Relaxed structures from a DFT study of B on Be's site next to B on Be's site in BeO (P63mc)

They can include metastable forms, forms that only their symmetry keeps from distorting, and reference structures, such as a clean host or a free molecule. Many lattices were held, and may come from another functional. Learned potentials proposed many of the starting structures, and made any amorphous part.

A supercell with the defect (2 B, 50 Be and 52 O atoms, charge -1, net moment 1 μB), relaxed in r2SCAN:
104
Lattice="2.6907 -9.321 0 -9.4176 2.3303 0 0 -4.6605 -8.7411" pbc="T T T"
Be 0.004 -12.444 -8.728
Be -6.706 -10.103 -8.714
Be -4.018 -10.094 -8.733
Be -1.343 -10.102 -8.737
Be 1.345 -10.098 -8.732
Be -5.38 -7.77 -8.73
Be -2.689 -7.769 -8.736
Be 0.007 -7.771 -8.72
Be -1.339 -5.455 -8.723
Be -4.038 -5.444 -8.732
O -0.019 -12.422 -7.092
O -6.74 -10.077 -7.095
O -4.008 -10.066 -7.111
O -1.341 -10.107 -7.116
O 1.33 -10.086 -7.085
O -5.391 -7.757 -7.088
O -2.697 -7.74 -7.114
O 0.003 -7.731 -7.051
O -6.751 -5.438 -7.076
O -4.048 -5.433 -7.084
O -1.362 -5.414 -7.107
O -8.033 -3.069 -7.15
O -5.391 -3.112 -7.092
Be -2.697 -10.863 -6.552
Be -2.681 -6.206 -6.553
Be 0.024 -6.108 -6.564
Be -6.76 -3.862 -6.573
Be -0.02 -10.868 -6.548
Be -6.734 -8.535 -6.538
Be -4.025 -8.522 -6.537
Be -1.363 -8.538 -6.509
Be 1.303 -8.54 -6.526
Be -5.396 -6.206 -6.543
Be -4.054 -3.88 -6.548
Be -1.354 -3.859 -6.543
Be -8.058 -1.51 -6.499
O 0.108 -5.616 -5.071
O -1.532 -8.67 -4.979
O -8.031 -1.273 -4.967
O -0.038 -10.878 -4.899
O -6.756 -8.501 -4.899
O -4.038 -8.45 -4.901
O -5.387 -6.191 -4.893
O -2.651 -6.175 -4.913
O -6.822 -3.889 -4.9
O -4.088 -3.882 -4.899
O -1.415 -3.787 -4.905
O -5.417 -1.593 -4.912
O 1.355 -8.654 -4.832
Be -1.391 -10.089 -4.398
Be -5.386 -7.758 -4.374
Be -2.641 -7.762 -4.396
Be -4.022 -5.436 -4.378
Be -1.305 -5.353 -4.403
Be -5.45 -3.094 -4.367
Be -2.738 -3.088 -4.37
Be 0.033 -3.093 -4.414
Be -6.732 -0.722 -4.403
Be 1.318 -10.17 -4.338
Be -6.744 -5.461 -4.316
B -8.268 -3.828 -4.243
B 0.528 -7.651 -4.046
O -8.08 -3.168 -2.784
O 1.361 -10.15 -2.683
O -5.366 -7.783 -2.709
O -2.655 -7.776 -2.716
O -6.675 -5.483 -2.662
O -4.01 -5.451 -2.722
O -1.312 -5.458 -2.727
O -5.399 -3.13 -2.715
O -2.699 -3.124 -2.71
O 0.006 -3.127 -2.729
O -6.713 -0.782 -2.721
O -4.042 -0.812 -2.715
O 0.086 -7.895 -2.616
Be -8.066 -1.567 -2.266
Be -4.011 -8.557 -2.199
Be -1.342 -8.597 -2.203
Be -5.336 -6.238 -2.168
Be -2.663 -6.23 -2.201
Be 0 -6.247 -2.163
Be -6.714 -3.919 -2.169
Be -4.036 -3.898 -2.186
Be -1.332 -3.894 -2.193
Be -5.388 -1.567 -2.189
Be -2.698 -1.576 -2.174
Be 0.022 -1.592 -2.178
Be 1.424 -8.628 -2.091
O -8.074 -1.573 -0.557
O -1.338 -8.558 -0.533
O 1.374 -8.566 -0.49
O -5.358 -6.212 -0.532
O -2.678 -6.221 -0.545
O 0.009 -6.229 -0.538
O -6.73 -3.886 -0.531
O -4.038 -3.884 -0.541
O -1.338 -3.887 -0.535
O -5.385 -1.562 -0.528
O -2.693 -1.557 -0.532
O 0.013 -1.566 -0.528
O -6.711 0.763 -0.545
Be -2.684 -7.775 -0.003
Be -6.736 -0.788 -0.003
Be -8.048 1.559 -0.009

A supercell with the defect (2 B, 50 Be and 52 O atoms, charge -1, net moment 1 μB), relaxed in HSE06:
104
Lattice="2.6907 -9.321 0 -9.4176 2.3303 0 0 -4.6605 -8.7411" pbc="T T T"
Be 0.005 -12.444 -8.729
Be -6.707 -10.103 -8.715
Be -4.018 -10.095 -8.734
Be -1.342 -10.103 -8.739
Be 1.344 -10.098 -8.732
Be -5.38 -7.77 -8.73
Be -2.689 -7.769 -8.737
Be 0.007 -7.772 -8.719
Be -1.338 -5.456 -8.722
Be -4.038 -5.445 -8.732
O -0.018 -12.423 -7.092
O -6.74 -10.076 -7.096
O -4.008 -10.066 -7.112
O -1.342 -10.108 -7.117
O 1.329 -10.085 -7.084
O -5.392 -7.756 -7.087
O -2.698 -7.741 -7.114
O 0.002 -7.731 -7.053
O -6.752 -5.438 -7.075
O -4.048 -5.432 -7.084
O -1.361 -5.414 -7.106
O -8.033 -3.068 -7.149
O -5.392 -3.112 -7.091
Be -2.697 -10.863 -6.553
Be -2.68 -6.206 -6.553
Be 0.026 -6.108 -6.562
Be -6.761 -3.862 -6.571
Be -0.02 -10.869 -6.548
Be -6.734 -8.535 -6.538
Be -4.026 -8.522 -6.537
Be -1.365 -8.54 -6.512
Be 1.302 -8.539 -6.525
Be -5.396 -6.206 -6.542
Be -4.054 -3.88 -6.548
Be -1.353 -3.86 -6.542
Be -8.059 -1.507 -6.503
O 0.114 -5.618 -5.067
O -1.534 -8.672 -4.98
O -8.032 -1.267 -4.969
O -0.039 -10.879 -4.899
O -6.758 -8.499 -4.899
O -4.038 -8.449 -4.901
O -5.389 -6.191 -4.892
O -2.651 -6.176 -4.913
O -6.825 -3.889 -4.896
O -4.088 -3.882 -4.899
O -1.413 -3.789 -4.905
O -5.419 -1.594 -4.912
O 1.348 -8.649 -4.827
Be -1.394 -10.092 -4.398
Be -5.388 -7.756 -4.373
Be -2.642 -7.761 -4.397
Be -4.022 -5.437 -4.378
Be -1.301 -5.355 -4.403
Be -5.45 -3.096 -4.367
Be -2.738 -3.09 -4.37
Be 0.031 -3.089 -4.414
Be -6.731 -0.718 -4.404
Be 1.316 -10.168 -4.336
Be -6.749 -5.459 -4.313
B -8.259 -3.823 -4.237
B 0.534 -7.651 -4.041
O -8.078 -3.171 -2.79
O 1.361 -10.15 -2.682
O -5.366 -7.783 -2.708
O -2.654 -7.776 -2.716
O -6.675 -5.483 -2.66
O -4.01 -5.451 -2.722
O -1.312 -5.458 -2.726
O -5.399 -3.13 -2.714
O -2.699 -3.124 -2.71
O 0.007 -3.126 -2.729
O -6.713 -0.782 -2.722
O -4.042 -0.812 -2.715
O 0.09 -7.895 -2.62
Be -8.066 -1.567 -2.265
Be -4.011 -8.557 -2.199
Be -1.341 -8.597 -2.202
Be 0.001 -6.251 -2.168
Be -5.335 -6.239 -2.168
Be -2.662 -6.23 -2.201
Be -6.714 -3.92 -2.169
Be -4.036 -3.898 -2.186
Be -1.332 -3.895 -2.193
Be -5.388 -1.567 -2.189
Be -2.698 -1.577 -2.174
Be 0.023 -1.592 -2.178
Be 1.425 -8.628 -2.092
O -8.073 -1.573 -0.559
O -1.337 -8.558 -0.534
O 1.374 -8.567 -0.489
O -5.358 -6.212 -0.532
O -2.678 -6.222 -0.546
O 0.01 -6.23 -0.54
O -6.731 -3.886 -0.532
O -4.038 -3.884 -0.541
O -1.338 -3.888 -0.535
O -5.385 -1.562 -0.528
O -2.692 -1.557 -0.531
O 0.014 -1.567 -0.528
O -6.711 0.763 -0.545
Be -2.685 -7.775 -0.002
Be -6.737 -0.788 -0.002
Be -8.048 1.558 -0.01

A supercell with the defect (2 B, 50 Be and 52 O atoms, charge -1, net moment 1 μB), relaxed in PBEsol:
104
Lattice="2.6907 -9.321 0 -9.4176 2.3303 0 0 -4.6605 -8.7411" pbc="T T T"
Be 0.006 -12.445 -8.729
Be -6.706 -10.104 -8.715
Be -4.018 -10.096 -8.732
Be -1.341 -10.103 -8.74
Be 1.344 -10.1 -8.733
Be -5.38 -7.771 -8.728
Be -2.689 -7.771 -8.737
Be 0.008 -7.773 -8.723
Be -1.339 -5.457 -8.724
Be -4.038 -5.446 -8.731
O -8.032 -3.069 -7.153
O -0.017 -12.423 -7.092
O -6.738 -10.079 -7.094
O -4.009 -10.068 -7.109
O -1.34 -10.104 -7.115
O 1.331 -10.087 -7.086
O -5.39 -7.758 -7.085
O -2.695 -7.743 -7.112
O 0.002 -7.73 -7.058
O -6.753 -5.439 -7.076
O -4.049 -5.434 -7.083
O -1.363 -5.416 -7.107
O -5.389 -3.11 -7.092
Be -2.695 -10.862 -6.551
Be -2.682 -6.207 -6.552
Be 0.025 -6.113 -6.568
Be -6.759 -3.862 -6.573
Be -0.018 -10.87 -6.547
Be -6.733 -8.537 -6.537
Be -4.025 -8.524 -6.534
Be -1.36 -8.538 -6.512
Be 1.3 -8.54 -6.527
Be -5.398 -6.207 -6.54
Be -4.053 -3.88 -6.548
Be -1.352 -3.863 -6.54
Be -8.059 -1.514 -6.499
O 0.116 -5.607 -5.076
O -1.507 -8.657 -4.968
O -8.026 -1.274 -4.96
O -0.04 -10.882 -4.899
O -6.758 -8.5 -4.899
O -4.031 -8.447 -4.897
O -5.397 -6.189 -4.891
O -2.654 -6.174 -4.912
O -6.823 -3.88 -4.902
O -4.091 -3.882 -4.899
O -1.415 -3.79 -4.902
O -5.412 -1.587 -4.911
O 1.329 -8.651 -4.839
Be -1.388 -10.091 -4.393
Be -5.389 -7.756 -4.373
Be -2.635 -7.753 -4.391
Be -4.027 -5.438 -4.377
Be -1.303 -5.36 -4.401
Be -5.45 -3.094 -4.367
Be -2.742 -3.092 -4.367
Be 0.029 -3.094 -4.411
Be -6.723 -0.714 -4.398
Be 1.312 -10.172 -4.337
Be -6.766 -5.451 -4.312
B -8.256 -3.817 -4.236
B 0.528 -7.646 -4.044
O -8.077 -3.167 -2.792
O 1.36 -10.15 -2.685
O -5.366 -7.784 -2.709
O -2.654 -7.774 -2.715
O -6.677 -5.484 -2.658
O -4.011 -5.451 -2.722
O -1.314 -5.457 -2.728
O -5.399 -3.13 -2.715
O -2.7 -3.125 -2.709
O 0.005 -3.126 -2.731
O -6.71 -0.781 -2.721
O -4.042 -0.814 -2.714
O 0.083 -7.898 -2.624
Be -8.065 -1.568 -2.267
Be -4.01 -8.556 -2.199
Be -1.344 -8.598 -2.2
Be -0.001 -6.254 -2.174
Be -5.334 -6.239 -2.168
Be -2.663 -6.228 -2.199
Be -6.715 -3.921 -2.168
Be -4.039 -3.899 -2.185
Be -1.334 -3.895 -2.194
Be -5.388 -1.57 -2.187
Be -2.698 -1.578 -2.174
Be 0.023 -1.592 -2.18
Be 1.425 -8.628 -2.094
O -8.074 -1.574 -0.564
O -1.337 -8.559 -0.535
O 1.373 -8.567 -0.489
O -5.357 -6.212 -0.533
O -2.678 -6.222 -0.546
O 0.009 -6.231 -0.543
O -6.731 -3.887 -0.531
O -4.038 -3.885 -0.54
O -1.338 -3.888 -0.537
O -5.385 -1.563 -0.528
O -2.693 -1.559 -0.531
O 0.013 -1.566 -0.531
O -6.711 0.762 -0.547
Be -2.684 -7.775 -0.002
Be -6.737 -0.789 -0.002
Be -8.048 1.557 -0.014

A supercell with the defect (2 B, 50 Be and 52 O atoms, charge -1, net moment 1 μB), relaxed in RPBE:
104
Lattice="2.6907 -9.321 0 -9.4176 2.3303 0 0 -4.6605 -8.7411" pbc="T T T"
Be 0.005 -12.444 -8.729
Be -6.706 -10.104 -8.715
Be -4.018 -10.096 -8.733
Be -1.341 -10.102 -8.74
Be 1.344 -10.099 -8.733
Be -5.38 -7.771 -8.728
Be -2.689 -7.771 -8.737
Be 0.007 -7.772 -8.722
Be -1.34 -5.457 -8.725
Be -4.039 -5.446 -8.73
O -8.032 -3.068 -7.153
O -0.018 -12.423 -7.092
O -6.738 -10.08 -7.094
O -4.009 -10.067 -7.11
O -1.34 -10.103 -7.114
O 1.33 -10.087 -7.086
O -5.39 -7.758 -7.085
O -2.695 -7.743 -7.111
O 0.002 -7.729 -7.056
O -6.753 -5.438 -7.077
O -4.049 -5.434 -7.083
O -1.364 -5.417 -7.108
O -5.389 -3.11 -7.092
Be -2.695 -10.861 -6.551
Be -2.682 -6.207 -6.552
Be 0.024 -6.114 -6.57
Be -6.758 -3.861 -6.574
Be -0.019 -10.87 -6.547
Be -6.733 -8.538 -6.538
Be -4.025 -8.524 -6.535
Be -1.359 -8.536 -6.51
Be 1.301 -8.54 -6.528
Be -5.398 -6.207 -6.54
Be -4.053 -3.88 -6.548
Be -1.352 -3.863 -6.541
Be -8.059 -1.515 -6.499
O 0.11 -5.616 -5.076
O -1.501 -8.651 -4.965
O -8.026 -1.281 -4.958
O -0.04 -10.881 -4.899
O -6.757 -8.501 -4.899
O -4.031 -8.448 -4.898
O -5.397 -6.189 -4.891
O -2.653 -6.175 -4.911
O -6.818 -3.878 -4.904
O -4.09 -3.882 -4.899
O -1.415 -3.79 -4.902
O -5.412 -1.585 -4.911
O 1.333 -8.653 -4.844
Be -1.387 -10.087 -4.394
Be -5.388 -7.756 -4.373
Be -2.635 -7.754 -4.392
Be -4.027 -5.438 -4.378
Be -1.305 -5.36 -4.401
Be -5.449 -3.093 -4.367
Be -2.742 -3.091 -4.367
Be 0.031 -3.096 -4.412
Be -6.724 -0.716 -4.398
Be 1.313 -10.173 -4.338
Be -6.767 -5.449 -4.312
B -8.259 -3.822 -4.237
B 0.529 -7.645 -4.044
O -8.077 -3.164 -2.787
O 1.36 -10.15 -2.686
O -5.366 -7.784 -2.71
O -2.655 -7.775 -2.715
O -6.676 -5.483 -2.658
O -4.01 -5.451 -2.722
O -1.313 -5.458 -2.728
O -5.399 -3.13 -2.715
O -2.7 -3.125 -2.709
O 0.005 -3.127 -2.73
O -6.71 -0.781 -2.72
O -4.042 -0.814 -2.715
O 0.079 -7.897 -2.621
Be -8.065 -1.566 -2.265
Be -4.01 -8.556 -2.199
Be -1.346 -8.598 -2.2
Be -0.001 -6.253 -2.174
Be -5.334 -6.24 -2.169
Be -2.663 -6.228 -2.199
Be -6.715 -3.92 -2.169
Be -4.038 -3.899 -2.186
Be -1.334 -3.895 -2.194
Be -5.388 -1.569 -2.187
Be -2.698 -1.578 -2.174
Be 0.023 -1.592 -2.18
Be 1.424 -8.627 -2.095
O -8.074 -1.574 -0.562
O -1.338 -8.559 -0.534
O 1.373 -8.566 -0.49
O -5.357 -6.212 -0.533
O -2.678 -6.221 -0.545
O 0.009 -6.231 -0.542
O -6.731 -3.887 -0.531
O -4.038 -3.885 -0.54
O -1.338 -3.888 -0.537
O -5.385 -1.563 -0.528
O -2.693 -1.558 -0.532
O 0.013 -1.566 -0.531
O -6.711 0.762 -0.547
Be -2.684 -7.775 -0.002
Be -6.737 -0.789 -0.002
Be -8.048 1.558 -0.014
